Within PET-OMat-S (machine-learned potential), Zn6S3Se2Te in P31m, trigonal is found to have an E_form of -0.69 eV/atom.